Simulation summary

Task: estimate the PBEsol result for the Ta2NbC3(001) surface (Immm, orthorhombic) (19.0 Å thick film).
Answer: surface energy per unit area 3.83 J m-2

Task: estimate the PET-OMat-S (machine-learned potential) result for the Ag2CuAl(010) surface (Cm, monoclinic) (8.9 Å thick film).
Answer: surface energy per unit area 1.13 J m-2

Q: What does PBE give for the (010) surface of ZrRuSi2 (Pmc21) (7.1 Å film) (remark: doubtful: it includes the strain energy of another functional's geometry)?
A: The surface energy per unit area is 2.47 J m-2.

Q: What does PBE give for the ordered In0.5Ga0.5P0.5As0.5(11-20) surface (R3m, rhombohedral) (4.1 Å thick film)?
A: The surface energy per unit area is 0.36 J m-2.

Task: estimate the PBEsol result for the L10 PtNi(110) surface (P4/mmm, tetragonal) (5.7 Å thick film).
Answer: surface energy per unit area 2.48 J m-2

Task: estimate the PBE result for the (100) surface of MgZnO2 (Pmn21) (8.2 Å film) (remark: doubtful: it includes the strain energy of another functional's geometry).
Answer: surface energy per unit area 1.31 J m-2

Task: estimate the PET-OMat-S (machine-learned potential) result for the In3As2Sb(11-20) surface (P3m1, trigonal) (8.8 Å thick film).
Answer: surface energy per unit area 0.38 J m-2

When the (110) surface of GaP (F-43m) is measured, the surface energy is 0.94 J/m² ((110) face, fracture energy, fracture experiments).
Q: What does PBEsol give for the (110) surface plane of GaP (gallium monophosphide) (9.7 Å thick film) (remark: doubtful: it includes the strain energy of another functional's geometry)?
A: The surface energy per unit area is 0.88 J m-2.

Task: estimate the r²SCAN+rVV10 result for the Ru5Ni(100) surface (Pmn2_1, orthorhombic) (8.1 Å thick film) (remark: doubtful: it includes the strain energy of another functional's geometry).
Answer: surface energy per unit area 3.67 J m-2

Q: What does PBEsol give for the ordered Ta0.5Nb0.5P2(010) surface (Cm, monoclinic) (8.1 Å thick film)?
A: The surface energy per unit area is 2.13 J m-2.

Task: estimate the r²SCAN+D4 result for the ordered InP0.5As0.5(11-20) surface (R3m, rhombohedral) (6.3 Å thick film) (remark: doubtful: it includes the strain energy of another functional's geometry).
Answer: surface energy per unit area 0.77 J m-2

Task: estimate the PBE result for the LiC(010) surface (Immm, orthorhombic) (4.8 Å thick film) (remark: doubtful: it includes the strain energy of another functional's geometry).
Answer: surface energy per unit area 0.87 J m-2

Q: What does PBEsol give for the TiPdAlAs(100) surface (Pmn2_1, orthorhombic) (5.4 Å thick film) (remark: doubtful: it includes the strain energy of another functional's geometry)?
A: The surface energy per unit area is 1.39 J m-2.

Task: estimate the PBE result for the (100) surface of AgCuS (Cmcm) (7.8 Å film).
Answer: surface energy per unit area 0.24 J m-2

Task: estimate the r2SCAN result for the ordered Ga0.4Al0.6(010) surface (C2/m, monoclinic) (10.3 Å thick film) (remark: doubtful: it includes the strain energy of another functional's geometry).
Answer: surface energy per unit area 0.86 J m-2

Q: What does PBE give for the MgHg2Te3(100) surface (I-4m2, tetragonal) (6.9 Å thick film) (remark: doubtful: it includes the strain energy of another functional's geometry)?
A: The surface energy per unit area is 0.19 J m-2.

In experiments on TiO2 (rutile, P42/mnm), the mean surface energy is 2.2 J/m² (surface enthalpy).
Q: What does Buckingham (force field) give for the (001) surface plane of TiO2 (titanium(IV) oxide) (Pnma, orthorhombic) (18.0 Å thick film)?
A: The surface energy per unit area is 0.74 J m-2.

Task: estimate the PBE result for the β-InGaO3(100) surface (12.7 Å thick film) (remark: doubtful: it includes the strain energy of another functional's geometry).
Answer: surface energy per unit area 0.44 J m-2

Q: What does LDA give for the (11-20) surface of In2NP (P3m1) (3.8 Å film) (remark: doubtful: it includes the strain energy of another functional's geometry)?
A: The surface energy per unit area is 0.56 J m-2.

Task: estimate the PBE result for the (010) surface of Nb2WMo (Cmm2) (4.6 Å film).
Answer: surface energy per unit area 2.58 J m-2

Q: What does PBE give for the PtPd5Si3(010) surface (Amm2, orthorhombic) (22.4 Å thick film)?
A: The surface energy per unit area is 1.38 J m-2.

Q: What does EAM (force field) give for the (010) surface of NiAl3 (C2/m) (6.9 Å film)?
A: The surface energy per unit area is 1.37 J m-2.

Experimentally, Y2O3 (cubic, Ia-3) has a mean surface energy of 1.66 J/m² (surface enthalpy).
Task: estimate the MACE-MPA-0 (machine-learned potential) result for the (11-20) surface of A-type Y2O3 (P-3m1) (11.0 Å film).
Answer: surface energy per unit area 1.36 J m-2

Q: What does LDA give for the (100) surface plane of Ca2CuO2Cl2 (CCOC) (I4/mmm, tetragonal) (5.7 Å thick film)?
A: The surface energy per unit area is 1.09 J m-2.